According to r2SCAN meta-GGA, Au7Mn (space group Fm-3m) has an elastic stiffness constant C11 of 158 GPa, an elastic stiffness constant C12 of 137 GPa and an elastic stiffness constant C44 of 25.3 GPa. According to r2SCAN+rVV10, C5H8BrIN2OS (space group P-1) has an elastic stiffness constant C24 of 12.5 GPa, an elastic stiffness constant C25 of -0.2 GPa, an elastic stiffness constant C26 of -0.3 GPa, an elastic stiffness constant C34 of 2.4 GPa, an elastic stiffness constant C35 of -1.6 GPa and an elastic stiffness constant C36 of -0.8 GPa. According to r2SCAN meta-GGA, BS3Zr4 (space group Cmmm) has an elastic stiffness constant C11 of 219 GPa, an elastic stiffness constant C12 of 53.5 GPa, an elastic stiffness constant C13 of 121 GPa, an elastic stiffness constant C22 of 264 GPa, an elastic stiffness constant C23 of 53.3 GPa and an elastic stiffness constant C33 of 237 GPa. At the r2SCAN meta-GGA level, FeP4Si4 (space group P1) shows an elastic stiffness constant C11 of 225 GPa, an elastic stiffness constant C12 of 57.8 GPa, an elastic stiffness constant C13 of 77.0 GPa, an elastic stiffness constant C22 of 258 GPa, an elastic stiffness constant C23 of 41.9 GPa and an elastic stiffness constant C33 of 243 GPa. According to r2SCAN meta-GGA, CCoSc (space group P42/mmc) has an elastic stiffness constant C11 of 388 GPa, an elastic stiffness constant C12 of 77.2 GPa, an elastic stiffness constant C13 of 63.5 GPa, an elastic stiffness constant C33 of 228 GPa, an elastic stiffness constant C44 of 53.0 GPa and an elastic stiffness constant C66 of 43.5 GPa. According to r2SCAN meta-GGA, Al2HfZr (space group Amm2) has an elastic stiffness constant C11 of 216 GPa, an elastic stiffness constant C12 of 99.4 GPa, an elastic stiffness constant C13 of 53.8 GPa, an elastic stiffness constant C22 of 174 GPa, an elastic stiffness constant C23 of 68.4 GPa and an elastic stiffness constant C33 of 246 GPa. At the r2SCAN+rVV10 level, AgRb2S4V (space group Fddd) shows an elastic stiffness constant C44 of 4.7 GPa, an elastic stiffness constant C55 of 6.1 GPa and an elastic stiffness constant C66 of 13.6 GPa. At the r2SCAN meta-GGA level, YCuSe2 (space group C2/m) shows an elastic stiffness constant C46 of -8.1 GPa.